First-principles data

PET-OMAD-S (machine-learned potential) run on InGa3Al3Sb7 (Imm2), V_Ga^0 center (site 1 of 3), 28-atom cell, from the pure elements finished: formation energy E_f = 2.27 eV
HSE06 run on MgCd2SSe2 (Immm), neutral Mg vacancy, 30-atom cell, from the pure elements (remark: doubtful: it includes the strain energy of another functional's geometry) finished: formation energy E_f = 4.86 eV
r²SCAN run on BaAgAuS2 (C2/m), neutral Ag vacancy, 30-atom cell, from the pure elements finished: formation energy E_f = 0.74 eV
optB88-vdW run on TaMo4Si3 (C2/c), neutral Ta vacancy, 32-atom cell, from the pure elements (remark: doubtful: it includes the strain energy of another functional's geometry) finished: formation energy E_f = 0.85 eV
PBEsol run on ScAl2Si (I-4m2), neutral Al-on-Si antisite, 36-atom cell, from the pure elements finished: formation energy E_f = 0.28 eV
r²SCAN run on CdHgS2 (I-42d), Cu_i^0 center, 32-atom cell, from the pure elements finished: formation energy E_f = 1.33 eV
PET-OMAD-S (machine-learned potential) run on Pt13Ag3 (Amm2), neutral Pt vacancy (site 6 of 7), 32-atom cell, Pt-rich finished: formation energy E_f = 1.12 eV
SevenNet-l3i5 (machine-learned potential) run on Hf3GaC (Cmcm), Hf_Ga^0 center, 30-atom cell, from the pure elements finished: formation energy E_f = 2.23 eV
r2SCAN+SOC run on Y2RhPt5 (Pbam), neutral Rh vacancy, 32-atom cell, from the pure elements (remark: doubtful: it includes the strain energy of another functional's geometry) finished: formation energy E_f = 0.84 eV
HSE06 run on SrYBS4 (P21/m), V_B^0 center, 28-atom cell, from the pure elements (remark: doubtful: it includes the strain energy of another functional's geometry) finished: formation energy E_f = 4.06 eV
r²SCAN run on YZnSbO (P4/nmm), Sb_i^0 center, 32-atom cell, from the pure elements finished: formation energy E_f = 3.29 eV
PBEsol run on BaGa2O4 (Ama2), V_Ba^0 center, 42-atom cell, from the pure elements finished: formation energy E_f = 9.41 eV
PET-OMat-S (machine-learned potential) run on Sc6Au5Ga (C2/m), V_Au^0 center (12-fold site), 36-atom cell, from the pure elements finished: formation energy E_f = 2.12 eV
SCAN+rVV10 run on Sr5Al5Sn (P-6m2), neutral Al vacancy (6-fold site), 44-atom cell, from the pure elements (remark: doubtful: it includes the strain energy of another functional's geometry) finished: formation energy E_f = 1.68 eV
LDA run on Pd5CuSn2 (Pbam), V_Pd^0 center (site 1 of 3), 32-atom cell, from the pure elements (remark: doubtful: it includes the strain energy of another functional's geometry) finished: formation energy E_f = 1.55 eV
HSE06 run on MgLa2Ni4Ge3 (P-4m2), Ni_La^0 center, 30-atom cell, from the pure elements (remark: doubtful: it includes the strain energy of another functional's geometry) finished: formation energy E_f = 4.06 eV